Simulation summary

| Formula | System | Functional | Remark | Core-level C 1s binding-energy shift (relative to C bonded to 3 H and C in gaseous SiMe3(NEt2)) [eV] |
|---|---|---|---|---|
| non-crystalline SiO₂ carrying 4.1 OH per nm² of surface | C atom (in C6H16NSi; bonded to 3 H and C; one of 2 alike) of the adsorbed product of the step O-H* + SiMe3(NEt2) → O-SiMe2(NEt2)* + CH4, surface coverage 0.69 nm⁻² | PBEsol ΔSCF on r²SCAN+rVV10 geometries | not checked against measurements; one small patch, and a learned potential made the glass; the surface is metastable, as it has a lower form; the product may have lower forms | -0.22 |